Relaxed structures from a DFT study of interstitial C near the interface of HfO2/SiO2 on Si(001) (model 2)

They can include metastable forms and reference structures, such as a clean host or a free molecule. Learned potentials proposed many of the starting structures, and made any amorphous part.

A periodic cell (CH4Hf33O130Si122, charge -2), relaxed in r2SCAN:
290
Lattice="10.8885 0 0 0 10.8885 0 -0.2638 -0.329 39.0348" pbc="T T T"
O 7.922 7.98 0.167
O 2.736 8.037 0.254
O 2.67 2.562 0.414
Si 9.015 9.159 0.509
Si 7.426 1.641 0.591
Si 1.627 6.87 0.558
Si 6.794 6.886 0.642
Si 9.01 3.455 0.718
Si 3.823 9.171 0.735
Si 1.57 1.414 0.767
Si 3.743 3.703 0.844
Si 10.764 8.008 1.713
Si 5.491 2.499 1.827
Si 8.009 5.242 1.874
Si 10.772 2.528 1.982
Si 8.1 10.749 2.004
Si 2.596 5.311 2.075
Si 5.356 8.03 2.083
Si 2.665 10.707 2.054
Si 9.448 6.629 3.183
Si 4.107 1.188 3.301
Si 6.7 3.901 3.304
Si 1.206 9.315 3.26
Si 9.511 1.13 3.386
Si 1.204 3.935 3.36
Si 4.011 6.622 3.403
Si 6.703 9.434 3.382
Si 2.672 2.559 4.628
Si 8.109 7.995 4.617
Si 8.093 2.539 4.656
Si 5.362 5.233 4.713
Si 10.745 5.305 4.677
Si 2.593 7.995 4.665
Si 10.835 10.659 4.724
Si 5.352 10.742 4.76
Si 1.328 1.176 6.013
Si 9.422 3.91 6.039
Si 1.255 6.631 6.037
Si 6.744 6.629 6.008
Si 3.959 9.347 6.049
Si 6.74 1.21 6.066
Si 3.99 3.895 6.066
Si 9.443 9.321 6.057
Si 10.828 2.538 7.355
Si 5.377 2.555 7.422
Si 2.621 5.274 7.396
Si 8.072 5.272 7.397
Si 5.35 7.971 7.368
Si 10.804 7.971 7.416
Si 2.634 10.713 7.419
Si 8.081 10.705 7.4
Si 9.46 1.188 8.736
Si 1.274 3.899 8.749
Si 6.713 9.322 8.741
Si 4.018 1.175 8.754
Si 6.731 3.928 8.789
Si 3.992 6.628 8.767
Si 9.436 6.613 8.765
Si 1.27 9.339 8.774
Si 2.664 2.55 10.081
Si 8.142 2.575 10.115
Si 10.783 5.241 10.107
Si 5.351 5.274 10.137
Si 2.641 7.997 10.142
Si 8.073 7.969 10.113
Si 5.363 10.683 10.09
Si 10.758 10.674 10.102
Si 1.267 1.168 11.361
Si 6.767 1.16 11.384
Si 4.015 3.885 11.487
Si 1.23 6.611 11.456
Si 6.729 6.623 11.505
Si 9.399 9.323 11.51
Si 4.022 9.361 11.508
Si 9.474 3.927 11.561
Si 0.021 2.499 12.799
Si 5.448 2.481 12.756
Si 2.602 5.257 12.783
Si 8.036 10.727 12.835
Si 2.589 10.758 12.757
Si 8.053 5.275 12.927
Si 10.742 7.93 12.856
Si 5.416 8.019 12.872
Si 3.975 1.233 14.088
Si 9.492 1.168 14.116
Si 3.994 6.612 14.101
Si 1.265 9.344 14.094
Si 1.379 3.823 14.218
Si 6.732 3.791 14.246
Si 6.671 9.463 14.32
Si 9.354 6.671 14.363
Si 4.96 4.882 15.314
Si 3.398 3.099 15.423
Si 10.553 4.904 15.373
Si 2.801 8.155 15.383
Si 10.653 10.521 15.435
Si 4.881 10.522 15.539
Si 8.385 2.639 15.555
Si 8.287 8.442 15.696
O 9.432 3.842 15.916
O 3.872 9.281 15.915
O 9.536 9.453 16.021
H 0.416 0.273 16.611
H 5.265 5.234 16.731
O 0.493 5.298 16.697
O 2.066 7.473 16.667
O 5.073 0.388 16.982
O 8.073 1.871 16.962
O 3.814 2.696 16.993
O 7.568 8.289 17.178
Si 1.215 6.426 17.544
Si 4.661 1.665 17.912
O 0.023 7.238 18.262
Si 7.621 1.421 18.461
O 2.206 5.572 18.51
O 7.575 10.672 18.503
O 6.098 2.036 18.611
Si 7.592 9.058 18.619
O 3.597 1.469 19.145
O 3.921 7.396 19.058
O 8.913 8.567 19.418
O 4.159 9.94 19.36
O 6.332 8.501 19.506
O 8.652 1.971 19.585
Si 10.341 7.827 19.647
Si 3.132 6.129 19.703
Si 4.752 8.527 19.858
Si 3.647 0.297 20.233
O 4.266 5.138 20.246
O 0.578 8.73 20.301
O 10.458 3.752 20.598
O 9.942 6.539 20.615
Si 9.646 2.347 20.859
O 6.844 5.643 20.939
O 2.068 6.507 20.891
O 2.241 -0.132 20.956
O 10.735 1.104 21.049
O 4.645 0.64 21.443
Si 5.395 5.081 21.417
O 4.237 8.388 21.403
Hf 1.978 8.447 21.713
Hf 8.296 6.629 21.824
O 7.046 10.427 21.754
O 5.418 3.547 21.884
Hf 0.283 5.161 21.875
Si 1.041 0.51 21.963
O 8.765 2.404 22.228
O 9.162 8.615 22.291
Si 5.718 0.153 22.509
O 6.85 7.928 22.643
Si 7.752 9.306 22.706
O 0.719 9.972 22.723
O 5 5.885 22.797
O 9.274 5.38 22.926
O 0.614 7.278 22.909
O 1.686 1.538 22.978
O 0.025 3.608 23.088
O 2.075 4.919 23.113
O 6.128 1.409 23.463
O 2.908 8.171 23.523
Hf 4.922 7.749 23.634
O 5.349 9.93 23.647
Hf 5.397 3.342 23.82
Hf 9.145 3.288 23.982
Hf 10.497 8.823 24.102
Hf 1.637 3.137 24.219
O 8.068 9.973 24.151
O 7.222 3.96 24.303
Hf 1.993 6.492 24.432
O 3.656 2.638 24.469
O 8.993 7.672 24.911
O 3.818 6.573 25.202
Hf 6.732 0.365 25.255
O 8.282 1.831 25.341
O -0.114 2.371 25.296
O 0.716 5.09 25.328
O 6.178 7.478 25.258
O 0.657 7.683 25.466
O 0.128 10.241 25.553
O 5.205 4.338 25.883
O 9.127 4.446 25.948
O 5.811 1.979 26.032
Hf 10.039 6.287 26.05
O 2.068 3.254 26.246
Hf 9.815 0.819 26.412
Hf 7.17 3.608 26.431
Hf 7.585 8.498 26.359
O 5.721 10.036 26.428
Hf 3.852 2.421 26.6
O 8.231 10.441 26.612
Hf 5.174 6.26 26.719
O 2.96 0.584 26.843
Hf 0.275 3.679 27.106
Hf 1.507 9.958 27.313
O 8.974 7.424 27.385
O 3.167 8.739 27.369
O 6.858 5.261 27.526
O 9.744 2.371 27.79
O -0.036 5.59 27.833
O 6.302 7.827 27.789
O -0.016 0.145 28.035
Hf 4.566 10.09 28.114
O 3.863 6.158 28.228
O 7.239 2.817 28.331
O 3.667 3.463 28.352
O 0.832 8.238 28.48
O 4.678 1.179 28.665
O 1.149 2.633 28.655
Hf 10.042 7.171 29.17
Hf 2.722 7.667 29.198
O 6.359 10.21 29.236
O 2.46 10.565 29.192
Hf 2.82 1.863 29.463
Hf 7.18 4.565 29.517
Hf 6.519 1.349 29.646
O 4.452 8.6 29.649
Hf 10.476 1.503 29.665
O 8.918 5.459 29.701
Hf 6.404 8.095 29.809
O 8.6 8.482 29.785
Hf 4.055 4.78 29.943
O 8.528 0.865 29.965
O 5.925 6.086 29.981
O 5.595 3.327 30.201
O 2.574 6.016 30.422
O 10.604 10.406 30.708
O 1.378 1.373 30.858
O 2.981 3.278 30.9
O 10.316 2.996 31.035
O 10.599 6.661 31.015
O 1.971 8.351 31.038
Hf 8.707 10.112 31.127
Hf 1.698 10.285 31.408
O 7.706 3.973 31.454
O 6.429 1.295 31.593
Hf 9.674 4.829 31.607
O 7.052 8.888 31.616
O 3.674 -0.188 31.729
O 4.834 4.894 32.131
Hf 1.475 6.691 32.188
Hf 6.02 3.117 32.326
Hf 1.445 2.886 32.36
O 0.796 4.787 32.358
O 5.361 7.505 32.72
Si 6.385 8.693 33.087
O 8.843 10.347 33.115
O 1.151 -0.007 33.207
Si 4.372 0.056 33.168
Si 4.604 6.13 33.188
O 4.42 1.742 33.315
O 3.062 6.45 33.328
O 9.063 5.323 33.414
O 5.723 10.115 33.441
O 0.469 7.674 33.562
C 3.011 2.106 33.668
O 0.577 2.748 34.188
O 6.527 3.48 34.194
O 7.549 8.393 34.174
Si 2.123 0.596 34.392
O 3.417 10.46 34.396
Si 8.617 9.61 34.545
O 5.293 5.787 34.585
Si 9.073 5.354 35.022
Si 0.011 7.78 35.086
Si 6.249 4.665 35.233
O 10.028 9.149 35.216
Si 0.45 3.591 35.556
O 9.853 6.648 35.559
O 9.798 4.059 35.663
O 1.414 4.903 35.68
O 7.607 5.389 35.687
O 1.327 0.37 35.797
O 7.885 10.427 35.763
O 1.304 7.552 36.076
O 5.438 4.234 36.563
Si 1.817 6.121 36.67
O 9.738 0.913 36.881
Si 0.458 1.079 36.943
O 0.761 2.664 36.86
O 3.435 6.102 36.893
Si 8.472 -0.029 37.205
Si 4.597 5.182 37.554
O 7.304 0.75 38.062
O 1.078 5.884 38.127
O 9.004 9.609 38.129
O 0.879 0.443 38.377
H 9.151 3.469 38.363
O 5.648 6.112 38.382
O 3.891 4.132 38.529
H 4.191 9.443 38.568

A periodic cell (CH4Hf33O130Si122, charge -1, net moment 1 μB), relaxed in r2SCAN:
290
Lattice="10.8885 0 0 0 10.8885 0 -0.2638 -0.329 39.0348" pbc="T T T"
O 7.938 7.971 0.181
O 2.743 8.04 0.256
O 2.674 2.552 0.398
Si 9.025 9.154 0.519
Si 7.405 1.622 0.586
Si 1.642 6.869 0.562
Si 1.57 1.407 0.749
Si 8.999 3.439 0.7
Si 6.813 6.875 0.651
Si 3.835 9.173 0.725
Si 3.746 3.695 0.824
Si 10.775 8.004 1.713
Si 5.488 2.497 1.825
Si 8.02 5.229 1.876
Si 10.772 2.526 1.963
Si 2.669 10.707 2.041
Si 8.103 10.746 2.006
Si 2.607 5.304 2.067
Si 5.363 8.028 2.074
Si 9.455 6.626 3.178
Si 4.104 1.189 3.295
Si 1.204 3.934 3.345
Si 6.701 3.899 3.299
Si 1.213 9.317 3.252
Si 9.514 1.135 3.376
Si 4.017 6.621 3.393
Si 6.704 9.432 3.378
Si 2.669 2.562 4.62
Si 8.112 7.995 4.61
Si 8.096 2.54 4.651
Si 5.366 5.236 4.707
Si 10.752 5.306 4.671
Si 2.599 7.996 4.657
Si 10.839 10.663 4.714
Si 5.352 10.744 4.753
Si 1.327 1.18 6.005
Si 9.425 3.915 6.031
Si 1.259 6.636 6.029
Si 6.746 6.633 6.002
Si 9.445 9.326 6.047
Si 3.961 9.351 6.041
Si 6.741 1.214 6.058
Si 3.989 3.9 6.056
Si 10.829 2.543 7.351
Si 5.378 2.562 7.416
Si 2.624 5.281 7.393
Si 8.075 5.278 7.393
Si 5.353 7.978 7.364
Si 10.807 7.98 7.411
Si 2.636 10.719 7.414
Si 8.084 10.712 7.395
Si 4.018 1.184 8.748
Si 9.459 1.197 8.733
Si 1.273 3.908 8.742
Si 6.714 9.332 8.736
Si 6.73 3.938 8.784
Si 3.993 6.638 8.764
Si 9.438 6.622 8.759
Si 1.268 9.351 8.771
Si 2.662 2.56 10.081
Si 8.139 2.586 10.118
Si 5.354 5.288 10.139
Si 10.784 5.253 10.109
Si 2.64 8.007 10.146
Si 8.075 7.981 10.113
Si 5.364 10.696 10.092
Si 10.76 10.689 10.107
Si 1.267 1.185 11.368
Si 6.764 1.173 11.389
Si 4.014 3.898 11.485
Si 1.23 6.622 11.459
Si 6.73 6.639 11.506
Si 9.399 9.336 11.511
Si 4.021 9.375 11.509
Si 9.473 3.941 11.562
Si 0.021 2.519 12.813
Si 5.444 2.497 12.765
Si 2.604 5.272 12.793
Si 8.036 10.743 12.844
Si 2.59 10.774 12.767
Si 8.052 5.294 12.934
Si 10.742 7.944 12.866
Si 5.42 8.037 12.879
Si 9.491 1.186 14.125
Si 3.97 1.254 14.1
Si 4.001 6.627 14.105
Si 1.262 9.363 14.1
Si 6.725 3.813 14.248
Si 1.37 3.852 14.236
Si 6.666 9.486 14.33
Si 9.347 6.692 14.372
Si 4.957 4.899 15.329
Si 3.387 3.119 15.439
Si 10.543 4.931 15.395
Si 2.802 8.17 15.382
Si 10.653 10.541 15.447
Si 8.374 2.66 15.555
Si 4.874 10.546 15.556
Si 8.28 8.467 15.708
O 9.423 3.861 15.913
O 3.871 9.296 15.913
O 9.533 9.473 16.023
H 0.417 0.29 16.623
H 5.261 5.248 16.746
O 0.46 5.327 16.731
O 2.07 7.474 16.653
O 5.046 0.407 17.001
O 8.047 1.894 16.954
O 3.79 2.715 17.006
O 7.555 8.323 17.185
Si 1.194 6.468 17.552
Si 4.642 1.688 17.93
O 0.019 7.327 18.241
Si 7.603 1.459 18.46
O 2.168 5.629 18.542
O 7.553 10.711 18.503
O 6.08 2.074 18.611
Si 7.579 9.099 18.624
O 3.896 7.456 19.084
O 3.583 1.498 19.166
O 8.912 8.629 19.413
O 4.181 9.982 19.424
O 6.332 8.53 19.516
O 8.644 2.022 19.566
Si 10.343 7.897 19.636
Si 3.091 6.199 19.73
Si 4.759 8.556 19.898
Si 3.634 0.34 20.27
O 4.212 5.191 20.269
O 0.577 8.787 20.309
O 10.447 3.811 20.584
O 9.947 6.602 20.594
Si 9.639 2.403 20.838
O 6.812 5.801 20.818
O 2.029 6.58 20.918
O 2.222 -0.108 20.972
O 10.728 1.159 21.022
Si 5.436 5.126 21.329
O 4.26 8.379 21.446
O 4.586 0.704 21.506
O 5.573 3.576 21.716
O 6.989 10.484 21.738
Hf 8.277 6.711 21.775
Hf 1.949 8.513 21.753
Hf 0.248 5.236 21.862
Si 1.014 0.558 21.955
O 8.757 2.447 22.206
O 9.125 8.66 22.244
Si 5.697 0.231 22.541
O 6.837 7.982 22.667
Si 7.729 9.379 22.685
O 0.677 10.03 22.724
O 5.086 5.784 22.825
O 9.227 5.448 22.877
O 1.668 1.593 22.957
O 0.58 7.371 22.971
O -0.003 3.685 23.07
O 2.033 5.029 23.118
O 6.09 1.498 23.484
O 2.924 8.211 23.549
Hf 4.929 7.736 23.65
Hf 5.415 3.524 23.663
O 5.388 9.991 23.695
Hf 9.125 3.312 23.966
Hf 10.404 8.887 24.095
O 8.153 10.083 24.079
Hf 1.622 3.213 24.157
O 3.675 2.808 24.324
O 7.216 3.983 24.303
Hf 1.96 6.572 24.482
O 8.951 7.734 24.963
O -0.132 2.404 25.242
O 3.819 6.543 25.184
Hf 6.702 0.375 25.252
O 8.269 1.853 25.309
O 0.655 5.193 25.32
O 6.158 7.492 25.287
O 0.108 10.265 25.501
O 0.647 7.804 25.585
O 5.225 4.339 25.863
O 9.105 4.471 25.943
Hf 9.981 6.335 26.088
O 5.831 1.926 26.159
O 2.038 3.331 26.172
Hf 9.809 0.832 26.357
Hf 3.9 2.66 26.442
Hf 7.173 3.566 26.443
O 5.73 10.001 26.442
Hf 7.503 8.53 26.458
O 8.228 10.456 26.569
Hf 5.17 6.251 26.758
Hf 0.215 3.699 27.048
O 3.272 0.868 27.15
O 3.12 8.734 27.303
Hf 1.275 9.577 27.283
O 8.947 7.478 27.46
O 6.842 5.212 27.55
O 9.702 2.345 27.736
O -0.109 5.576 27.837
O 6.258 7.751 27.841
O 0.009 0.098 27.966
Hf 4.517 10.098 28.135
O 3.824 6.129 28.231
O 3.837 3.402 28.305
O 7.219 2.772 28.351
O 0.763 8.083 28.5
O 1.092 2.696 28.552
O 6.456 10.103 29.116
O 2.357 10.298 29.141
Hf 2.8 1.754 29.189
O 4.628 0.888 29.301
Hf 9.962 7.051 29.255
Hf 2.73 7.645 29.25
Hf 7.16 4.495 29.547
Hf 10.482 1.449 29.577
Hf 6.561 1.269 29.667
O 8.935 5.328 29.723
O 4.433 8.587 29.654
O 8.578 0.786 29.86
Hf 6.379 8.086 29.882
Hf 4.07 4.688 29.97
O 5.925 6.026 29.991
O 8.564 8.351 29.994
O 5.631 3.229 30.268
O 2.649 5.989 30.472
O 1.449 1.279 30.614
O 10.578 10.361 30.726
O 2.928 3.202 30.751
O 10.663 6.485 31.026
O 10.386 2.845 31.078
O 1.882 8.266 31.054
Hf 8.666 10.14 31.178
Hf 1.697 10.242 31.309
O 7.755 3.871 31.471
O 6.683 1.18 31.623
Hf 9.713 4.694 31.616
O 6.882 9.109 31.641
O 3.622 10.433 31.865
O 4.857 4.758 32.135
Hf 1.513 2.725 32.219
Hf 1.513 6.57 32.22
Hf 6.096 2.97 32.339
O 0.836 4.624 32.42
O 5.503 7.352 32.585
O 1.168 0.505 32.972
Si 4.684 6.035 33.144
Si 6.351 8.636 33.102
O 8.876 10.345 33.156
Si 4.236 -0.13 33.311
O 4.514 1.562 33.288
O 3.155 6.42 33.307
O 9.056 5.347 33.352
C 3.216 2.135 33.59
O 0.531 7.626 33.567
O 5.514 9.865 33.711
O 7.585 8.345 34.117
O 6.543 3.394 34.21
O 0.94 2.607 34.308
Si 1.988 0.88 34.384
O 5.399 5.757 34.547
O 3.136 10.535 34.464
Si 8.631 9.559 34.55
Si 9.133 5.297 34.954
Si 0.049 7.73 35.085
Si 6.306 4.61 35.224
O 10.037 9.078 35.214
O 9.915 3.965 35.426
O 9.921 6.562 35.546
Si 0.576 3.561 35.567
O 1.156 0.43 35.736
O 1.505 4.883 35.71
O 7.698 5.265 35.687
O 7.893 10.362 35.775
O 1.336 7.537 36.087
O 5.465 4.225 36.551
Si 1.87 6.122 36.69
O 9.659 0.957 36.947
O 0.727 2.685 36.933
O 3.487 6.121 36.906
Si 0.382 1.099 36.964
Si 8.432 -0.052 37.221
Si 4.635 5.173 37.55
O 7.237 0.698 38.067
O 1.114 5.871 38.134
O 9.005 9.603 38.141
H 9.132 3.472 38.348
O 0.86 0.43 38.366
O 5.691 6.084 38.386
O 3.907 4.119 38.511
H 4.201 9.443 38.557

A periodic cell (CH4Hf33O130Si122), relaxed in r2SCAN:
290
Lattice="10.8885 0 0 0 10.8885 0 -0.2638 -0.329 39.0348" pbc="T T T"
O 7.921 7.94 0.211
O 2.715 8.033 0.263
O 2.637 2.526 0.364
Si 7.315 1.586 0.637
Si 1.623 6.861 0.604
Si 8.99 9.134 0.563
Si 8.937 3.4 0.716
Si 6.806 6.84 0.698
Si 3.817 9.155 0.747
Si 1.543 1.377 0.752
Si 3.712 3.669 0.805
Si 10.748 7.989 1.742
Si 5.433 2.487 1.861
Si 7.999 5.196 1.918
Si 10.738 2.499 1.958
Si 8.064 10.725 2.043
Si 2.59 5.277 2.072
Si 5.338 8.001 2.092
Si 2.645 10.689 2.054
Si 9.433 6.603 3.205
Si 4.064 1.171 3.321
Si 1.175 3.909 3.345
Si 6.665 3.881 3.331
Si 1.189 9.302 3.271
Si 9.488 1.116 3.392
Si 3.992 6.595 3.409
Si 6.672 9.403 3.405
Si 2.634 2.545 4.638
Si 8.087 7.972 4.633
Si 8.069 2.52 4.668
Si 5.338 5.22 4.734
Si 10.735 5.282 4.685
Si 2.576 7.975 4.67
Si 10.814 10.647 4.731
Si 5.323 10.725 4.771
Si 1.299 1.163 6.024
Si 9.401 3.897 6.043
Si 1.238 6.617 6.042
Si 6.721 6.615 6.024
Si 6.716 1.194 6.073
Si 3.959 3.883 6.074
Si 3.935 9.331 6.057
Si 9.421 9.309 6.062
Si 5.354 2.546 7.427
Si 10.803 2.528 7.367
Si 2.601 5.267 7.409
Si 8.055 5.261 7.407
Si 5.33 7.963 7.381
Si 10.786 7.963 7.422
Si 2.611 10.702 7.427
Si 8.06 10.696 7.409
Si 9.435 1.182 8.746
Si 6.692 9.318 8.749
Si 3.995 1.168 8.758
Si 1.249 3.894 8.755
Si 6.707 3.921 8.794
Si 3.97 6.624 8.777
Si 9.418 6.607 8.769
Si 1.246 9.336 8.783
Si 2.642 2.547 10.089
Si 8.118 2.573 10.129
Si 10.764 5.241 10.119
Si 5.334 5.275 10.148
Si 8.057 7.968 10.121
Si 5.344 10.684 10.101
Si 10.74 10.676 10.117
Si 2.62 7.995 10.157
Si 1.248 1.174 11.376
Si 6.744 1.161 11.397
Si 3.993 3.885 11.492
Si 1.21 6.61 11.467
Si 6.713 6.628 11.51
Si 9.38 9.323 11.519
Si 4.002 9.364 11.517
Si 9.454 3.93 11.57
Si 0.005 2.511 12.819
Si 5.425 2.486 12.77
Si 2.586 5.262 12.799
Si 8.02 10.732 12.848
Si 2.572 10.765 12.774
Si 8.033 5.285 12.939
Si 10.726 7.934 12.873
Si 5.407 8.029 12.88
Si 3.951 1.246 14.106
Si 9.476 1.175 14.125
Si 3.99 6.62 14.102
Si 1.245 9.354 14.107
Si 1.352 3.846 14.244
Si 6.706 3.805 14.25
Si 6.65 9.478 14.335
Si 9.329 6.683 14.376
Si 4.941 4.895 15.331
Si 3.372 3.116 15.439
Si 10.522 4.922 15.399
Si 2.796 8.165 15.375
Si 8.358 2.651 15.547
Si 10.637 10.535 15.452
Si 4.861 10.54 15.559
Si 8.267 8.459 15.707
O 9.404 3.849 15.917
O 3.858 9.291 15.922
O 9.517 9.467 16.031
H 0.4 0.285 16.629
O 2.075 7.45 16.645
H 5.244 5.244 16.749
O 0.424 5.324 16.746
O 8.03 1.879 16.945
O 5.04 0.402 17.006
O 3.783 2.715 17.008
O 7.548 8.315 17.192
Si 1.174 6.471 17.539
Si 4.637 1.689 17.924
O 0.011 7.362 18.214
Si 7.595 1.457 18.451
O 7.549 10.708 18.517
O 6.074 2.07 18.616
O 2.126 5.637 18.558
Si 7.57 9.097 18.621
O 3.872 7.465 19.094
O 3.577 1.503 19.166
O 8.893 8.619 19.432
O 4.185 9.984 19.426
O 8.645 2.03 19.55
O 6.326 8.521 19.519
Si 10.342 7.912 19.614
Si 3.067 6.207 19.726
Si 4.756 8.556 19.897
Si 3.636 0.344 20.261
O 4.185 5.195 20.263
O 0.575 8.793 20.305
O 10.464 3.821 20.566
O 9.964 6.606 20.569
Si 9.65 2.411 20.804
O 6.797 5.816 20.778
O 2.018 6.587 20.932
O 2.227 -0.113 20.969
O 10.74 1.17 20.996
Si 5.427 5.139 21.296
O 4.581 0.707 21.506
O 4.266 8.383 21.452
O 5.583 3.585 21.67
Hf 8.274 6.716 21.719
Hf 1.947 8.532 21.744
O 6.992 10.476 21.712
Hf 0.26 5.259 21.822
Si 1.015 0.564 21.934
O 8.782 2.461 22.183
O 9.126 8.652 22.235
Si 5.71 0.237 22.517
O 6.842 7.977 22.659
Si 7.727 9.376 22.667
O 0.666 10.042 22.708
O 9.223 5.454 22.826
O 5.093 5.784 22.807
O 1.675 1.6 22.937
O 0.576 7.39 22.988
O 0.024 3.72 23.053
O 2.051 5.053 23.133
O 6.127 1.511 23.44
O 2.927 8.229 23.546
Hf 5.441 3.529 23.606
Hf 4.93 7.746 23.631
O 5.416 10.011 23.693
Hf 9.148 3.348 23.918
Hf 1.645 3.221 24.123
Hf 10.376 8.898 24.061
O 8.174 10.09 24.052
O 3.703 2.82 24.287
O 7.233 4.016 24.251
Hf 1.963 6.592 24.478
O 8.953 7.755 25.007
Hf 6.728 0.4 25.217
O -0.099 2.436 25.216
O 3.826 6.569 25.182
O 8.297 1.883 25.271
O 0.652 5.249 25.35
O 6.152 7.552 25.301
O 0.101 10.285 25.44
O 0.662 7.852 25.625
O 5.244 4.398 25.832
O 9.118 4.502 25.915
O 5.85 1.981 26.072
O 2.08 3.38 26.139
Hf 9.987 6.367 26.143
Hf 9.839 0.859 26.31
Hf 3.955 2.749 26.386
Hf 7.193 3.619 26.363
Hf 7.513 8.576 26.478
O 5.751 10.073 26.465
O 8.252 10.494 26.541
Hf 5.176 6.312 26.748
Hf 0.239 3.73 27.015
O 3.387 0.976 27.245
O 3.143 8.804 27.235
Hf 1.238 9.46 27.177
O 6.882 5.267 27.497
O 8.974 7.568 27.517
O 9.747 2.352 27.704
O 0.086 0.076 27.907
O -0.157 5.558 27.872
O 6.269 7.799 27.868
Hf 4.523 10.143 28.144
O 7.229 2.802 28.262
O 3.954 3.512 28.271
O 3.841 6.216 28.25
O 1.135 2.7 28.494
O 0.765 8.019 28.457
Hf 2.914 1.931 29.142
O 6.507 10.151 29.104
O 2.333 10.041 29.199
Hf 9.956 7.156 29.317
Hf 2.741 7.757 29.285
O 4.615 0.855 29.467
Hf 10.549 1.414 29.483
Hf 7.22 4.525 29.452
Hf 6.611 1.31 29.588
O 8.629 0.841 29.705
O 8.909 5.48 29.749
O 4.481 8.644 29.677
Hf 6.414 8.141 29.915
Hf 4.171 4.808 29.957
O 5.996 6.05 29.977
O 8.565 8.441 30.137
O 5.699 3.248 30.25
O 1.601 1.261 30.53
O 2.849 3.4 30.642
O 2.85 6.132 30.582
O 10.512 10.492 30.779
O 10.581 2.846 31.043
O -0.077 6.389 30.973
O 1.754 8.239 31.066
Hf 1.62 10.206 31.212
O 7.968 3.756 31.256
Hf 8.533 10.336 31.251
O 6.964 1.147 31.548
Hf 9.8 4.685 31.543
O 6.755 9.258 31.71
Hf 1.539 2.73 32.087
O 5.015 4.748 32.133
O 3.378 10.226 32.15
Hf 6.33 3.014 32.283
Hf 1.604 6.532 32.258
O 0.881 4.581 32.523
O 5.481 7.368 32.551
O 1.064 0.652 32.933
C 4.553 1.684 32.927
O 3.434 2.267 32.884
Si 6.236 8.681 33.145
Si 4.783 6.003 33.155
O 8.879 10.359 33.224
O 9.015 5.264 33.258
O 3.232 6.278 33.384
Si 4.118 -0.111 33.45
O 0.604 7.606 33.583
O 5.274 9.742 33.91
O 7.489 8.385 34.132
O 6.543 3.301 34.213
Si 1.571 0.844 34.455
O 1.479 2.532 34.473
O 5.623 5.766 34.507
Si 8.592 9.527 34.587
O 3.036 0.177 34.658
Si 9.234 5.114 34.843
O 10.141 3.778 35.085
Si 0.05 7.628 35.082
Si 6.386 4.54 35.231
O 9.949 8.906 35.227
O 10.023 6.356 35.47
Si 0.747 3.507 35.604
O 0.649 0.349 35.679
O 7.865 4.986 35.687
O 1.602 4.84 35.797
O 7.903 10.369 35.812
O 1.327 7.499 36.109
O 5.473 4.232 36.521
Si 1.907 6.123 36.758
O 3.525 6.142 36.944
O 0.681 2.62 36.954
Si 0.174 1.079 37.053
O 9.463 1.057 37.174
Si 8.303 -0.068 37.31
Si 4.654 5.148 37.568
O 7.057 0.613 38.122
O 1.119 5.851 38.166
O 8.941 9.586 38.172
O 0.816 0.384 38.358
H 9.046 3.477 38.371
O 5.722 6.019 38.413
O 3.898 4.064 38.471
H 4.184 9.423 38.575
